First-principles data

We ran HSE06 on a Lu(Gd) center in zircon-type GdVO4 (1 in 6) and found that its substitution energy E_sub is 0.11 eV.
When a neutral v(As) center (site 1 of 4) in Ga7P3As4 [Imm2] (28-atom cell, from the pure elements) is calculated with HSE06 (remark: doubtful: it includes the strain energy of another functional's geometry), the E_form is 3.56 eV.
When the (100) surface of Rb3AuSn4 [Pmmn] (10.6 Å film) is calculated with HSE06, the average nearest-neighbor distance is 3.071 Å, the extent of the slab's atomic coordinates along the surface normal is 10.45 Å and the shortest interatomic distance is 2.802 Å.
We ran r2SCAN-L on the (110) surface of ScZrRu2 [Fm-3m] (9.0 Å film) (remark: doubtful: it includes the strain energy of another functional's geometry) and found that its E_surf is 2.18 J/m2.
When the (100) surface of YAu2Ga2 [I4/mmm] (6.0 Å film) is calculated with LDA, the mean density of states in a window of roughly ±0.2 eV centred on EF is 0.702 states/eV per atom.
We ran PBEsol on Cr3Pd7 [C2/m] (remark: not the ground state) and found that its lowest zone-centre optic mode frequency (negative when imaginary) is 79.48 cm⁻¹.
We ran MACE-MPA-0 (machine-learned potential) on Pd2Co3NiSn8 [P1] and found that its ΔEf is -0.24 eV/atom.
When a Ge(Sn) center in AgGaSn2 [P4/mmm] (25% Ge) is calculated with LDA, the mean density of states in a window of roughly ±0.4 eV centred on EF is 0.359 states/eV per atom.
When the (100) surface of BaMgCuAs2 [I-4m2] (8.4 Å film) is calculated with r2SCAN, the average nearest-neighbor distance is 2.635 Å, the extent of the slab's atomic coordinates along the surface normal is 6.956 Å and the shortest interatomic distance is 2.392 Å.
We ran r2SCAN on a neutral Ti(Al) center in LaTiAlGe2 [I-4m2] (25-atom cell, from the pure elements) and found that its E_form is -0.48 eV.
When a Ge(Al) center in NbWAlC [P-3m1] (1 in 8) is calculated with r2SCAN+SOC, the substitution energy E_sub is 0.70 eV.
When a P(Te) center in ScTeSe [Cmcm] (25% P) is calculated with HISS, the mean density of states in a window of roughly ±0.4 eV centred on EF is 0.084 states/eV per atom.
When a Cu(Mg) center (11-fold site) in Mg9Si5 [P63/m] (1 in 18) is calculated with PBEsol, the substitution energy E_sub is 0.93 eV.
When Ca substituting for Nb in LiNbO2 [P63/mmc] (1 in 8) is calculated with AM05 (remark: doubtful: it includes the strain energy of another functional's geometry), the substitution energy E_sub is 1.95 eV.
We ran PBEsol on Y5ScCu4 [P4/mmm] and found that its lowest zone-centre optic mode frequency (negative when imaginary) is 44.38 cm⁻¹.
We ran r2SCAN on As substituting for Se (site 1 of 2) in Mg3Se2Te [Cc] (1 in 16) and found that its net spin magnetisation per cell is 1 μB and its largest atomic spin magnetic moment is 0.418 μB.